When a carbon dangling bond back-bonded to three silicon atoms near the interface of SiO$_2$ on the polar basal faces of 4H-SiC (model #2) (in the 4H-SiC, 1.0 Å away from interface 2 with SiO$_2$, C face (000-1)) is calculated with TASK (remark: one site in one model; shallow levels aren't counted), the equilibrium charge state for E$_F$ = E$_{VBM}$ of 4H-SiC is 0.00 e and the equilibrium defect charge with E$_F$ aligned to the bottom of the conduction band of 4H-SiC is -1 e.